DFT results

Formula  Symmetry  Case  Theory  Remark  Result
BiPb2Sr  P4/mmm  -  LDA  doubtful  DOS near EF (about ±0.2 eV) 0.559 states/eV per atom
Ge2PtS2Te  P3m1  -  PBEsol  -  DOS near EF (about ±0.2 eV) 0.614 states/eV per atom; GH 23.04 GPa; Young's modulus (Voigt–Reuss–Hill average) 62.81 GPa; elastic stiffness constant C11 118.2 GPa; elastic stiffness constant C12 71.51 GPa; elastic stiffness constant C13 64.56 GPa
Cu3TaTi2  Pmmm  -  r2SCAN  -  DOS near EF (about ±0.2 eV) 1.041 states/eV per atom; ⟨ρλ⟩ (orientational average) 6.335 10⁻¹⁶ Ω m²
MgScSn2  P4/mmm  -  HISS  -  DOS near EF (about ±0.2 eV) 0.437 states/eV per atom
SnAuAs  P3m1  -  r2SCAN+SOC  -  DOS near EF (about ±0.2 eV) 0.447 states/eV per atom
Nb3Rh  Pm-3n  +1.5% biaxial strain in the (001) plane  HSE06  -  DOS near EF (about ±0.2 eV) 0.401 states/eV per atom; ΔE vs. the undeformed cell 11.03 meV atom⁻¹; average in-plane stress (σxx + σyy)/2 (tensile > 0) 6.782 GPa
WSi  P4/nmm  +2% uniaxial strain along [100], other dimensions held  PBEsol  -  DOS near EF (about ±0.2 eV) 0.254 states/eV per atom; Fermi-surface average of vF 4.623 10⁵ m/s; ΔE vs. the undeformed cell 6.717 meV atom⁻¹; uniaxial stress (tension positive) 7.515 GPa
Zn3Hf  Pm-3m  -  HISS  -  DOS near EF (about ±0.2 eV) 0.503 states/eV per atom; Fermi-surface average of vF 5.953 10⁵ m/s; GH 31.29 GPa; Young's modulus (Voigt–Reuss–Hill average) 85.51 GPa; elastic stiffness constant C11 111.8 GPa; elastic stiffness constant C12 104.1 GPa
Mn2SrSb2  P-3m1  -  r2SCAN  not the ground state; doubtful: it relaxed to a cell whose proportions differ from the given one's by over 8%  DOS near EF (about ±0.2 eV) 0.237 states/eV per atom; spin polarization near EF -58.64 %; highest spin magnetic moment among all atomic sites 4.582 Bohr magnetons
Ga3B2P3Sb2  R3m  +1% biaxial strain in the (0001) plane, other dimensions held  SCAN+rVV10  -  DOS near EF (about ±0.2 eV) 0.101 states/eV per atom
LiSrO2  P4/mmm  on the lattice of SrAgO2  AM05  -  DOS near EF (about ±0.2 eV) 1.239 states/eV per atom; Fermi-surface average of vF 1.781 10⁵ m/s; Drude ħω_p (rms average over x, y and z) 3.151 eV; ωp (basal plane) 3.732 eV; ⟨ρλ⟩ (orientational average) 10.95 10⁻¹⁶ Ω m²; ρ0λ within the basal plane 8.128 10⁻¹⁶ Ω m²
Zn3Ru  Pmmm  -  LDA  -  DOS near EF (about ±0.2 eV) 0.697 states/eV per atom; Fermi-surface average of vF 4.105 10⁵ m/s
Ti3Se  Cmcm  -  HSE06  -  DOS near EF (about ±0.2 eV) 0.379 states/eV per atom
Sc4Sb3Se  Pm-3m  on the lattice of Sc4As3Se  HSE06  -  DOS near EF (about ±0.2 eV) 0.221 states/eV per atom
Cu5Ir  R32  -  HSE06  -  DOS near EF (about ±0.2 eV) 0.296 states/eV per atom
AlAu  Pm-3m  -  MS1  -  DOS near EF (about ±0.2 eV) 0.324 states/eV per atom; Fermi-surface average of vF 10.92 10⁵ m/s
LiSe  Immm  -  PBEsol  -  DOS near EF (about ±0.2 eV) 0.268 states/eV per atom; Fermi-surface average of vF 8.567 10⁵ m/s
CuCa2Si  Amm2  -  LDA+SOC  -  DOS near EF (about ±0.2 eV) 0.531 states/eV per atom; Fermi-surface average of vF 3.813 10⁵ m/s
CdPd2Pt  P4/mmm  -  rev-vdW-DF2  -  DOS near EF (about ±0.2 eV) 0.916 states/eV per atom; Fermi-surface average of vF 3.617 10⁵ m/s; GH 43.21 GPa; Young's modulus (Voigt–Reuss–Hill average) 119.2 GPa; elastic stiffness constant C11 202.8 GPa; elastic stiffness constant C12 130.9 GPa
Al2Mo  Cmmm  on the lattice of TaAl2  LDA  -  DOS near EF (about ±0.2 eV) 0.823 states/eV per atom
MoTiV2Si4  Pmm2  -  LDA  -  DOS near EF (about ±0.2 eV) 0.647 states/eV per atom
V4Ir  C2/m  -  PBEsol  -  DOS near EF (about ±0.2 eV) 0.716 states/eV per atom; GH 102.9 GPa; Young's modulus (Voigt–Reuss–Hill average) 270.7 GPa; isotropic Poisson ratio (VRH) 0.315; polycrystalline longitudinal sound velocity 6.154 km/s; isotropic aggregate VS 3.196 km/s
Nb3Ta2Ge  R-3m  -  HSE06  -  DOS near EF (about ±0.2 eV) 0.728 states/eV per atom
Au2YSi2  I4/mmm  -  LDA  -  DOS near EF (about ±0.2 eV) 0.240 states/eV per atom